[r²SCAN] Rh4ZrLa2Ge3 in P-4m2, no. 115: optical absorption per unit volume of a small spherical particle in water between 400 and 700 nm = 13 μm²/μm³, optical absorption per unit volume of a small spherical particle in water between 700 and 1350 nm = 6.4 μm²/μm³
[r²SCAN] Ga5Eu3 in Cmcm, no. 63: second-order elastic constant C11 = 94.5 GPa, second-order elastic constant C12 = 35.0 GPa, second-order elastic constant C13 = 29.3 GPa, second-order elastic constant C22 = 96.1 GPa, second-order elastic constant C23 = 19.5 GPa, second-order elastic constant C33 = 102 GPa
[r²SCAN] TiHf3N4 in Pm-3m, no. 221: formation energy per atom = -1.88 eV atom⁻¹
[r²SCAN] Y8CAs3S3 in R-3m, no. 166: mean imaginary part of the interband dielectric function from 800 to 2500 nm = 9.7
[r²SCAN] Ti6MnAs2 in P-62m: As 4p orbital occupancy per atom = 3.9, occupied As 4p band center relative to the Fermi level = -4.11 eV
[r²SCAN] SnGa2In8 in C2/m, no. 12: DOS at E_F with SOC = 0.44 per eV per atom
[r²SCAN] Cr2In2MnS6 in C2/m, no. 12: normalized volume derivative of the magnetic moment, (V/M)(dM/dV) = 0.21, B = 68.9 GPa
[r²SCAN] Zn4Au2Pd in Cmmm, no. 65: Pd 4d orbital occupancy per atom = 9.6, occupied Pd 4d band center relative to the Fermi level = -3.12 eV, Au 5d orbital occupancy per atom = 9.8, occupied Au 5d band center relative to the Fermi level = -5.30 eV, Zn 3d orbital occupancy per atom = 10, occupied Zn 3d band center relative to the Fermi level = -7.59 eV